Computed values

Bi substituting for Ge in Ag2CdGeS4 (space group Pmn21) (1 in 4) was studied in GGA-PBEsol, where its substitution energy equals 1.50 eV.

Ge substituting for Ga in ScGaAl (space group P-6m2) (1 in 12) was studied in GGA-PBEsol (remark: doubtful), where its substitution energy equals 0.18 eV.

Within PET-OMAD-S (machine-learned potential), As substituting for Si in Zr3Pd4Ge2Si2 (space group C2/m) (1 in 6) is found to have a substitution energy of 0.72 eV.

Hg on the Al site (HgAl) in AlIrW6 (space group Pm-3, No. 200) (1 in every 4 substituted) was studied in PET-OMAD-S (machine-learned potential), where its substitution energy equals 2.72 eV.

F on the Cl site (FCl) in teepleite (Na2H4BO4Cl) (1 in every 4 substituted) was studied in LDA (remark: doubtful: it includes the strain energy of another functional's geometry), where its substitution energy equals -1.50 eV.

Hf substituting for Ta in TaNbW6 (space group P4/mmm) (1 in 4) was studied in r²SCAN-L (remark: doubtful: it includes the strain energy of another functional's geometry), where its substitution energy equals 0.44 eV.

Within rev-vdW-DF2, Ru on the Zr site (RuZr) in zirconium triselenide (ZrSe3) (space group P21/m, No. 11) (1 in every 8 substituted) (remark: doubtful: it includes the strain energy of another functional's geometry) is found to have a substitution energy of 4.81 eV.

Within r²SCAN, Co substituting for Sn in SnSb2Te4 (space group R-3m) (1 in 4) (remark: doubtful: it includes the strain energy of another functional's geometry) is found to have a substitution energy of 1.30 eV.